Computed values

We ran rev-vdW-DF2 on CH2CH2I adsorbed on an Ir(111) slab already carrying 2.5 Me-amd per nm² (1.61 nm² cell, Me-amd: N,N'-dimethylacetamidinate) (remark: this method missed its lab check on clean surfaces; the clean surface's cell may differ in width) and found that its change in adsorption energy from the clean surface (positive if weaker) is 0.42 eV.

When adsorbed HCOOH on Ru(10-15) bearing 1.2 preadsorbed 2,3-dimethylbutadiene (dmbd) molecules per nm² (1.69 nm² cell, dmbd: 2,3-dimethylbutadiene) is calculated with rev-vdW-DF2 (remark: this method missed its lab check on clean surfaces; an adsorbed state may be short-lived; the clean surface's cell may differ in width), the change in adsorption energy from the clean surface (positive if weaker) is -0.02 eV.

When Rh(acac)(cod) adsorbed on Rh(211) precovered with 7.9 O per nm² (1.78 nm² cell, acac: acetylacetonate, cod: 1,5-cyclooctadiene) is calculated with r²SCAN+rVV10//rev-vdW-DF2 (remark: the same calculation in rev-vdW-DF2 missed its lab check on clean surfaces; the surface itself rearranges; the clean surface was searched harder than the layer; the slab's lower magnetic state isn't used; it binds differently on the clean surface), the change in adsorption energy from the clean surface (positive if weaker) is 2.17 eV.

When HCO* on PhEt-covered Mo(321) (1.2 PhEt nm⁻²) (1.67 nm² cell, PhEt: ethylbenzene) is calculated with rev-vdW-DF2 (remark: this method missed its lab check on clean surfaces; the clean surface's cell may differ in width), the change in adsorption energy from the clean surface (positive if weaker) is 0.01 eV.